Nb4Pd [C2/m]; DFT-PBEsol; density of states N(E) averaged over approximately EF ± 0.2 eV: 0.875 states/eV per atom; Hill-averaged shear modulus GH: 64.08 GPa; Young's modulus E in the Hill approximation: 172.8 GPa; Poisson's ratio νH in the Hill approximation: 0.348; isotropic aggregate VP: 5.405 km/s; aggregate shear-wave velocity VS: 2.607 km/s